formula & system & method & remark & length of the shortest bond from chlorine to surface copper [Å] & length of the longest bond from chlorine to surface copper [Å] & height relative to the topmost heavy atom of the surface before adsorption [Å] \\
\hline
adsorbate-free Cu(111) & Cl atom (bonded to 3 Cu of the surface; one of 2 alike) of the adsorbed product of the step MoO2Cl* → MoO2* + Cl* (earlier: MoO2Cl2 dissociates at its bond to Cl), coverage 1.14 per nm² & r2SCAN+rVV10 & the product may have lower forms & 2.31 & 2.37 & 1.8 \\